[HSE06 ΔSCF on r2SCAN+rVV10 geometries] bare a-Al2O3, surface Al atom (bonded to 4 O, and to Cl of the adsorbate; 1.0 Å below the adsorbate-free surface's top heavy atom) beside reacted ZrCl4 (split into Cl3Zr (on Al and O) and Cl (on Al)), adsorbed at an areal density of 0.90/nm² (remark: its lab check passed, but had no case like this; one small patch, and a learned potential made the glass; other products may be lower): aluminum 2p3/2 core-electron binding energy shift (ΔCEBE) from the same level in the substrate = 0.35 eV